First-principles data

reaction Ir(cod)(Cp)* → Ir(Cp)* + cod* on Ir(211) precovered with 1.6 (Cp) per nm², 1.82 nm² cell, cod: 1,5-cyclooctadiene / rev-vdW-DF2 (remark: this method missed its lab check on clean surfaces' barriers; an adsorbate's ring lies on the surface, and has nearly left its metal; the barrier may be far too high, as the path may not begin at the reactant's lowest pose; the path may rise further; only an estimate, as no saddle converged) / activation barrier from the adsorbed reactant: 2.77 eV
step Ru(acac)3* → Ru(CH3C(O)CHC(CH2)O)(acac)2* + H* on the (0001) face of ruthenium precovered by 3.1 C2H5 adsorbates per nm², 1.59 nm² cell, acac: acetylacetonate / rev-vdW-DF2 (remark: this method missed its lab check on clean surfaces' barriers) / activation barrier from the adsorbed reactant: 0.50 eV / energy of the transition state less that on the clean surface, both relative to the gas: 0.93 eV
reaction MoO2(acac)2* → MoO2(CH3C(O)CC(CH3)O)(acac)* + H* on Mo(110) precovered with 1.7 acac per nm², 1.75 nm² cell, acac: acetylacetonate / r²SCAN+rVV10//rev-vdW-DF2 (remark: the same calculation in rev-vdW-DF2 missed its lab check on clean surfaces' barriers; the barrier may be too high, as the path starts above the reactants' lowest state; the layer rearranges into a higher form than its reference, and a lower one may exist; the search may have missed a lower arrangement of the layer) / activation barrier from the adsorbed reactant: 0.86 eV / energy of the transition state relative to the gas-phase reactant: -5.30 eV / energy of the transition state less that on the clean surface, both relative to the gas: 0.68 eV
the reaction H2* → 2 H* on Al-terminated θ-CuAl2(001) precovered with 4.8 N(CH3)2 per nm², 1.46 nm² cell / optB88-vdW//rev-vdW-DF2 (remark: the same calculation in rev-vdW-DF2 missed its lab check on clean surfaces' barriers; the surface itself rearranges; the search may have missed a lower arrangement of the layer) / activation barrier from the adsorbed reactant: 0.96 eV / reverse activation barrier from the separately adsorbed products: 1.03 eV / energy of the transition state relative to the gas-phase reactant: 0.89 eV / energy of the transition state less that on the clean surface, both relative to the gas: 0.27 eV
the reaction CH3NH* → CH3* + NH* on Al/Ru-terminated RuAl(110) / RPBE//rev-vdW-DF2 / activation barrier from the adsorbed reactant: 1.52 eV
surface reaction SiH4* → SiH3* + H* on silicon-terminated CoSi2(111) precovered with 1.3 iPr-amd/nm², 1.49 nm² cell, iPr-amd: N,N'-diisopropylacetamidinate / rev-vdW-DF2 (remark: this method missed its lab check on clean surfaces' barriers) / activation barrier from the adsorbed reactant: 0.63 eV / reverse activation barrier from the separately adsorbed products: 1.45 eV / energy of the transition state relative to the gas-phase reactant: 0.38 eV
loss of one Cl atom from adsorbed AlHCl2 to the surface, forming AlHCl* and Cl*, on Al-terminated Ni2Al3(10-11) / rev-vdW-DF2 (remark: this method missed its lab check) / activation barrier from the adsorbed reactant: 0.43 eV / energy of the transition state relative to the gas-phase reactant: -1.96 eV
SiCl4(ads) → SiCl3(ads) + Cl(ads) on TiSi2(111) (C54 phase, Si termination, F precoverage 13.2 nm⁻²), 1.36 nm² cell / RPBE//rev-vdW-DF2 (remark: the surface itself rearranges; the layer rearranges into a lower form than its reference; the layer has a lower arrangement that the search missed; the barrier may be too high, as the path starts above the reactants' lowest state; counts from the reactant's rearranged layer; the top may be too high, as its layer is in a higher form than the reactant's; the search may have missed a lower arrangement of the layer; may include a further rebuilding of the surface; the layer is metastable; the reactant is unbound in this method, so this means little) / activation barrier from the adsorbed reactant: 3.76 eV
splitting of surface-bound SiFI2 into surface-bound SiI2 and one fluorine adatom on the molybdenum/silicon-terminated (110) face of tetragonal MoSi2 / RPBE//rev-vdW-DF2 / activation barrier from the adsorbed reactant: 1.33 eV
Rh(CH2CHCH2)(CO)2* dissociation into Rh(CH2CHCH2)(CO)* and CO* on O-precovered Rh(211) (7.5 O/nm²), 1.07 nm² cell / r²SCAN+rVV10//rev-vdW-DF2 (remark: the same calculation in rev-vdW-DF2 missed its lab check on clean surfaces' barriers; the layer rearranges into a higher form than its reference, and a lower one may exist; the slab's lower magnetic state isn't used) / activation barrier from the adsorbed reactant: 0.42 eV / energy of the transition state relative to the gas-phase reactant: -2.59 eV
the reaction SiCH3* → CH3* + Si* on Si-terminated NiSi2(111) precovered with 5.2 CH3 per nm², 1.15 nm² cell / r²SCAN+rVV10//rev-vdW-DF2 (remark: the same calculation in rev-vdW-DF2 missed its lab check on clean surfaces' barriers) / activation barrier from the adsorbed reactant: 1.20 eV / reverse activation barrier from the separately adsorbed products: 1.33 eV / energy of the transition state less that on the clean surface, both relative to the gas: 0.14 eV
splitting of surface-bound SiHCl3 into surface-bound SiCl3 and H on the Co/Si-terminated (100) face of CoSi already carrying 8.5 adsorbed chlorine atoms per square nanometer, 1.17 nm² cell / r²SCAN+rVV10//rev-vdW-DF2 (remark: the same calculation in rev-vdW-DF2 missed its lab check on clean surfaces' barriers; the surface itself rearranges; the layer rearranges into a higher form than its reference, and a lower one may exist; the slab's lower magnetic state isn't used) / activation barrier from the adsorbed reactant: 1.85 eV
loss of one Cl atom from adsorbed AlClF to the surface, forming AlF* and Cl*, on Al-terminated NiAl(100) / optB88-vdW//rev-vdW-DF2 (remark: the same calculation in rev-vdW-DF2 missed its lab check) / activation barrier from the adsorbed reactant: 0.23 eV
SiH4* → SiH3* + H* on Ni/Si-terminated NiSi(111) with 0.6 iPr-dad per nm², 1.54 nm² cell, iPr-dad: 1,4-diisopropyl-1,4-diazabutadiene / rev-vdW-DF2 (remark: this method missed its lab check on clean surfaces' barriers) / activation barrier from the adsorbed reactant: 0.13 eV / reverse activation barrier from the separately adsorbed products: 1.38 eV / energy of the transition state relative to the gas-phase reactant: -0.15 eV
CH3CHCH2* → CH3CCH2* + H* step on the (001) face of Al/Cu-terminated η2-CuAl, indexed with b < c < a / RPBE//rev-vdW-DF2 / activation barrier from the adsorbed reactant: 1.29 eV / energy of the transition state relative to the gas-phase reactant: 0.72 eV
reaction Al(hfac)(CH3)2* → Al(CH3)2* + hfac* on Cu(111), hfac: hexafluoroacetylacetonate / r²SCAN+rVV10//rev-vdW-DF2 (remark: the same calculation in rev-vdW-DF2 missed its lab check; only an estimate, as no saddle converged) / activation barrier from the adsorbed reactant: 0.99 eV / energy of the transition state relative to the gas-phase reactant: 0.16 eV